Simulation summary

crystal; space group; system; functional; remark; result
corundum (aluminium oxide); -; Mo replacing Al (Mo_Al), charge 0, spin 3/2, about C3 symmetry, nucleus: O with 3 Al at 1.82 to 1.97 Å and 1 Mo at 2.03 Å, 2.03 Å from the atom with the most spin, mean of 3 alike; r2SCAN on HSE06 geometries; -; "¹⁷O NQCC 2.09 MHz; atomic spin population (Voronoi partitioning) 0.107 electrons"
O vacancy with added NH near the interface of Al2O3 on Al0.25Ga0.75N(0001); -; 0.8 Å deep in a-Al2O3 on Ga-face Al0.25Ga0.75N (0001), interface 1; HSE06 hybrid DFT; "one site in one model; this method missed its lab check"; isotropic 14N hyperfine parameter at the most spin-polarized atom in charge state +1 22.7 MHz
amorphous In-Ga-Zn-O (In:Ga:Zn = 3:1:1); -; "O atom (bonded to 1 In and 2 Ga; to 2 In and 2 Ga without the defect; 3.61 Å from the defect) at an O vacancy (charge +2; the missing O was bonded to 2 In and 2 Zn; nearest metals Zn at 2.2 Å, In at 2.5 Å, Zn at 2.6 Å, In at 2.7 Å and Zn at 3.6 Å)"; r2SCAN meta-GGA; "not checked against measurements; a learned potential made the glass; without the cell's charged background, about 0.2 eV higher per unit of positive charge; with the core hole its sign may differ"; "ΔEB(O 1s, initial state) with respect to the pristine-film O average 0.59 eV; O 1s BE shift (initial state only, same atom, defective minus pristine) 0.03 eV"
Zn2SnO4 (P4122) with Hf on 6.25% of the Zn sites (1.5×10²¹ cm⁻³); -; periodic array of neutral dopants, site beside 6 O, at the undoped r2SCAN lattice, site symmetry 2, no spin-orbit coupling; r2SCAN meta-GGA; "the same calculation in HSE06 missed its lab check; another form is close in energy, and other methods may prefer it"; "Fermi level position with respect to the valence band edge (EF − Ev) 3.845 eV; upward shift of the absorption onset energy 1.839 eV; conduction-electron optical mass m_opt 0.635 m_0; ωp (unscreened) 2.59 eV"
beta-Ga2O3; C2/m; C on O's site next to Li on Ga's site, charge +1, spin 1/2, on the Ga site with 6 O at a mean 2.00 Å and the O site with 4 Ga at a mean 2.01 Å, about Cs symmetry, nucleus: O with 4 Ga at 1.85 to 2.09 Å, 3.87 Å from the atom with the most spin, mean of 2 alike; HSE06 hybrid DFT; this charge is never the stable one; "a_iso(¹⁷O) -4.39 MHz; anisotropic part b of the ¹⁷O hyperfine interaction (A∥ = a_iso + 2b) -0.97 MHz; ¹⁷O NQCC -2.82 MHz; EFG asymmetry parameter η 0.10; atomic spin population (Voronoi partitioning) 0.005 electrons; PAW-sphere s spin population of the atom 0.001 electrons"
monoclinic HfO2; P21/c; S on O's site next to a vacancy of O, on the O site with 3 Hf neighbours at a mean 2.08 Å and the O site with 3 Hf neighbours at a mean 2.08 Å, net spin 0 μB at charge 0 and 1 μB at charge -1, in a metastable form at charge 0; HSE06 hybrid DFT; "one charge is never the lowest (negative U); the host also self-traps holes; such energies were too low in their lab check"; Eem^vert (h⁺ capture, initial q = -1) 4.48 eV
hydroxyl-covered anatase TiO2(001) with a terminal OH density of 4.7 × 10¹⁴ cm⁻²; -; "C atom (in C4H12NSi; bonded to 3 H and C; one of 2 alike) of the adsorbed product of the step O-H* + SiH2(NEt2)2 → O-SiH2(NEt2)* + HNEt2, adsorbed at a surface density of 0.78 × 10¹⁴ per cm²"; r2SCAN ΔSCF on r2SCAN+rVV10 geometries; "its lab check passed, but had no case like this; the real surface's full reconstruction is left out; the product may have lower forms"; BE(C 1s) relative to E_vac of the surface prior to adsorption (single-line experimental calibration) 289.82 eV
Si (elemental silicon); -; S–Au complex (S_Si–Au_Si), lowest-energy structure taken separately for each charge; r2SCAN meta-GGA; -; "lowest eigenvalue of the elastic dipole tensor in charge state 0 (positive for lattice expansion) -3.8 eV; middle principal value of the elastic dipole tensor Pij at q = 0 (positive = expands the crystal) 4.1 eV; largest eigenvalue of the defect force-dipole tensor at charge 0 (positive when the defect expands the lattice) 4.8 eV"
bare Ta(110); -; ordered monolayer of the carboxylic acid C7H6O2 (R-COOH → RCOO* + ½ H2, R = phenyl), 3.72 molecules per nm², 2 per cell; BEEF-vdW on rev-vdW-DF2 geometries; "not checked against measurements; a carboxylate has bent over, and binds through its carbon too"; reaction energy per molecule relative to the uncoated surface and gas-phase molecules (negative = favorable) -3.09 eV
Ru(0001) surface with a 1/4 ML p(2×2) oxygen adlayer in hcp hollow sites; -; Ga atom (bonded to 3 Cl, and to O of the surface) of intact adsorbed GaCl3, adsorbed at a surface density of 0.99 × 10¹⁴ per cm²; r2SCAN+rVV10; at best metastable, as a reacted form is lower; "min. Ga-Cl bond distance 2.12 angstrom; longest Ga–Cl bond length 2.29 angstrom; distance from adsorbate Ga to the bonded surface O atom 1.90 angstrom; vertical distance above the highest heavy atom of the adsorbate-free surface 1.9 angstrom"
the reaction Rh(acac)(cod)* + O* → Rh(CH3C(O)CHC(CH2)O)(cod)* + OH* on Rh(211) precovered with 7.9 O per nm²; -; 1.78 nm² cell, acac: acetylacetonate, cod: 1,5-cyclooctadiene; harmonic transition-state theory on r2SCAN+rVV10//rev-vdW-DF2; "the same calculation in rev-vdW-DF2 missed its lab check on clean surfaces' barriers; the surface itself rearranges; the layer rearranges into a higher form than its reference, and a lower one may exist; the barrier may be too high, as the path starts above the reactants' lowest state; the slab's lower magnetic state isn't used; may be too fast, as any rise to the separated fragments isn't counted"; "log₁₀(k1/s⁻¹), forward step, per site with θ = 1 for each adsorbed reactant, T = 200 °C -3.9; log₁₀(k1/s⁻¹), forward step, per site with θ = 1 for each adsorbed reactant, T = 300 °C -1.0; log₁₀(k1/s⁻¹), forward step, per site with θ = 1 for each adsorbed reactant, T = 400 °C 1.0"
dissociation of [Zr(HPO4)(H2PO4)(OH)(H2O)4] into [Zr(HPO4)2(OH)(H2O)2]⁻, H⁺ and 2 H2O in water; -; ligand, in any protonation state: phosphate; ωB97M-V/C-PCM//B3LYP-D4 with no outer waters and a literature proton hydration energy; the same calculation in ωB97M-V/SMD missed its lab check; negative base-10 logarithm of the acid dissociation constant at 25 °C -3.6
regular Ge-Ge bond with added H near the interface of nitrided GeO2 on Ge(001); -; at a depth of 1.1 Å in the Ge from interface 2; HSE06 hybrid DFT; "one site in one model; the passivant doesn't stay bonded at the defect; the defect moves or rebonds away from this site; its depth differs with its charge; this method missed its lab check"; ε(+1/-1) − E_VBM, Ge 0.48 eV
TiC (titanium monocarbide); Fm-3m, cubic; vacancy-assisted Be migration, Ti-site substitutional–vacancy pair, vacancy also on the Ti site; PBEsol on r2SCAN geometries; not checked against measurements; solute–vacancy binding energy (positive = attractive) 1.16 eV
cubic Y2O3; Ia-3; Zr on Y's site next to interstitial O, charge -2, C1 symmetry, local vibrational mode: the 2nd highest of 2; r2SCAN meta-GGA; "its lab check passed, but had no case like this; may lie within the host's longitudinal optical band"; ν_harm(¹⁸O) − ν_harm(¹⁶O) for isotopic substitution of the defect O -2.3 1/cm
amorphous In-Ga-Zn-O (In:Ga:Zn = 1:4:1); -; "O atom (bonded to 2 In, 1 Ga and 1 Zn; 3.26 Å from the defect) at interstitial H (charge -1; as a hydroxyl; nearest metals Ga at 2.5 Å, In at 2.7 Å, In at 2.8 Å, In at 3.2 Å and Ga at 3.2 Å)"; r2SCAN meta-GGA; "not checked against measurements; a learned potential made the glass; metals trap two of the electrons, and in HSE06 such forms are almost never as stable as charge +1; without the cell's charged background, about 0.2 eV higher per unit of positive charge; with the core hole its sign may differ"; "ΔEB(O 1s, initial state) with respect to the pristine-film O average 0.18 eV; O 1s BE shift (initial state only, same atom, defective minus pristine) -0.11 eV"
tungsten interstitial in methylated silica glass (SiCOH) with two methyls per three silicon atoms; -; charge state q = +1, electron chemical potential at midgap, average over the cells' most stable sites; r2SCAN meta-GGA; "not checked against measurements; the glass is a bond-switching model"; "E_sol vs. bulk W 5.52 eV; solution energy referenced to the isolated W atom -2.40 eV"
reaction Si3H8* + F* -> SiH3SiH2SiH2* + HF* on silicon-terminated ZrSi2(021) (axis order c < a < b); -; -; harmonic transition-state theory on RPBE//rev-vdW-DF2; "an adsorbed state has a lower form, perhaps behind a barrier; a pose with a barely broken bond is lower; the path may rise further; a lower path, on which other bonds change too, may exist; only an estimate, as no saddle converged"; "log₁₀(k1/s⁻¹), forward step, per site with θ = 1 for each adsorbed reactant, T = 200 °C 2.9; log₁₀(k1/s⁻¹), forward step, per site with θ = 1 for each adsorbed reactant, T = 300 °C 4.7; log₁₀(k1/s⁻¹), forward step, per site with θ = 1 for each adsorbed reactant, T = 400 °C 5.9"
a Si vacancy with added H near the interface of SiO2 on Si0.75Ge0.25(001) strained to Si; -; 3.5 Å into the Si0.75Ge0.25 from interface 1; HISS; "one site in one model; a nearby site is lower; a lower state of another sort isn't counted; includes a wider rearrangement of the stack; the defect moves or rebonds away from this site; not checked against measurements"; "H binding energy at fixed charge state q = 0 (free-atom reference, positive = bound) 3.84 eV; H binding energy at fixed charge state q = -1 (free-atom reference, positive = bound) 3.84 eV; energy cost of removing the bound H as a free atom with the Fermi energy at the valence band edge Ev of Si0.75Ge0.25 3.84 eV; hydrogen binding energy referenced to the isolated atom (Fermi energy at the center of the Si0.75Ge0.25 bandgap, positive if favorable) 3.84 eV"
AlH(CH3)2* → AlH(CH3)* + CH3* over IrAl(110) terminated by Al and Ir, CH2CHCH2 precoverage 2.9 nm⁻²; -; 1.02 nm² surface supercell; optB88-vdW//rev-vdW-DF2; "the same calculation in rev-vdW-DF2 missed its lab check on clean surfaces' barriers; a bond is so stretched that an adsorbate may be little more than its pieces; the barrier may be far too high, as the path may not begin at the reactant's lowest pose"; Ea of the reverse step, with the products adsorbed apart as the reference 1.22 eV
the aqueous equilibrium [TaO(C3H2O4)(OH)2(H2O)]⁻ ⇌ [TaO(C3H2O4)(OH)3]²⁻ + H⁺; -; ligand, in any protonation state: malonate; r2SCAN-D4/SMD//B3LYP-D4 with 12 explicit outer waters; "the same calculation in ωB97M-V/SMD missed its lab check; the method's mean absolute error on like measurements is 2.6 log units"; negative base-10 logarithm of the acid dissociation constant at 25 °C 4.3
a Ge dangling bond (backed by three Ge) near the interface of HfO2 on Ge(001); -; 0.6 Å into the Ge from interface 1, the upper (001) face of Ge against HfO2, total charge +1, reaction: Ge-H → bare Ge + H in a nearby bond; r2SCAN meta-GGA; "one path at one site in one model; an end point may not be fully relaxed; not checked against measurements"; EFS relative to neutral passivated site + hole at Ge VBM 1.68 eV
amorphous oxide of Ga and Zn in the atomic ratio 5:1; -; O atom (bonded to 3 Ga at 1.85 to 2.05 Å), quenched sample no. 5, free of defects; r2SCAN with semicore states; "such values missed their lab check; a learned potential made the glass"; NQCC C_Q for ¹⁷O 5.80 MHz
zinc-blende ZnS; -; H–Ag complex (H_i–Ag_Zn), charge 0, atom: Ag with 1 H at 2.01 Å and 3 S at 2.42 Å, part of the defect; r2SCAN meta-GGA; -; QTAIM atomic charge of Ag in the ground state 0.34 e
amorphous In-Ga-Zn oxide (In:Ga:Zn = 2:3:1); -; "O atom (bonded to 3 In and 1 Zn; 3.19 Å from the defect) at an O vacancy (charge 0; the missing O was bonded to 2 In and 2 Ga; nearest metals Ga at 1.7 Å, In at 1.9 Å, Ga at 2.6 Å, In at 2.7 Å and Ga at 3.6 Å)"; r2SCAN meta-GGA; "such values missed their lab check; a learned potential made the glass"; "NQCC C_Q for ¹⁷O -2.46 MHz; EFG asymmetry parameter η 0.55"
amorphous Na2Si2O5; -; one triplet O2 molecule, at one cell's bottleneck, in a ring of 1 Na, 5 Si and 6 O atoms, centred 1.99 Å from the nearest atom of the undisturbed glass, closest contact O to Na 2.40 Å, at the transition state; r2SCAN+rVV10; "a learned potential made the glass; bonds of the glass change; the search can miss sites where the gas takes an electron or reacts"; "guest harm. vib. freq. (highest, glass fixed) 1510 1/cm; 2nd highest harmonic vibrational wavenumber of the guest in the rigid glass 270 1/cm; 3rd highest guest harmonic frequency in the frozen-host approximation 260 1/cm; 4th highest harmonic normal-mode frequency of the gas species with the glass network fixed 210 1/cm; 5th highest harmonic normal-mode frequency of the gas species with the glass network fixed 180 1/cm"
interstitial H in amorphous Sn-Zn oxide (Sn:Zn = 1:1); -; 155-atom sample no. 1; r2SCAN + transition-state theory; "a learned potential made the glass; the activation energy is too high, to judge by measurements on In-Ga-Zn oxides"; "Ea of defect diffusion in charge state +1, 100–400 °C 1.29 eV; log10 of the diffusion pre-exponential factor D0 in cm²/s, charge state +1, 100 to 400 °C -1.4"
a Si dangling bond (backed by one Ge, one O and one Si) near the interface of HfO2/SiO2 on Si0.5Ge0.5(001) strained to Si; -; 0.4 Å into the Si0.5Ge0.5 from interface 4, the lower (001) face of Si0.5Ge0.5 against SiO2, total charge 0, reaction: Si-H + HF → Si-F + H2; r2SCAN meta-GGA; "one path at one site in one model; not checked against measurements"; "Ea,fwd 1.60 eV; activation energy for the reverse reaction, Ea,r 2.59 eV; reaction energy ΔEr (EFS − EIS) -0.99 eV"
an isolated pair of neutral Lu and Hg atoms; -; lowest electronic state found, classical scattering by the repulsive part of the potential, by centre-of-mass energy; scalar-relativistic PBE0; not checked against measurements; "MTCS at 100 eV 5.60 Å²; MTCS at 300 eV 3.67 Å²; MTCS at 1000 eV 2.19 Å²; MTCS at 3000 eV 1.29 Å²"
Fe on In's site with added H near the interface of amorphous HfO2 on amorphous In2O3; -; 3.0 Å into the amorphous In2O3 from interface 1; HSE06 hybrid DFT; "one site in one model; includes a wider rearrangement of the stack; not checked against measurements"; "Eb(H) referenced to H interstitial 4.9 Å inside a-In2O3, bound > 0, EF = EV of a-In2O3 -0.19 eV; hydrogen binding energy with respect to interstitial H 4.9 Å into amorphous In2O3 (positive = bound), Fermi level in the middle of the amorphous In2O3 band gap -0.19 eV"
porous carbon-doped oxide (SiCOH) with a methyl-to-silicon ratio of 2:3 (Si27C18O45H54 supercell); -; reaction Si-CH3 + HBr → Si-Br + CH4 of one molecule with one Si-CH3 bond, one bond selected for low ETS, r = 1.84 Å, θ(Si–C–X) = 111°/111°/111°, nearest neighbors of attacked Si: 3 O and 1 C, of leaving C: 3 H and 1 Si; r2SCAN on r2SCAN+rVV10 geometries; "not checked against measurements; the glass is a bond-switching model"; pre-reactive complex energy relative to the separated reactants (free molecule and empty glass) -0.21 eV
V2N (divanadium nitride); P-31m, trigonal; vacancy-assisted Ti migration, replacing vanadium, with a vanadium-site vacancy as its partner; PBEsol on r2SCAN geometries; not checked against measurements; solute–vacancy binding energy (positive = attractive) 0.01 eV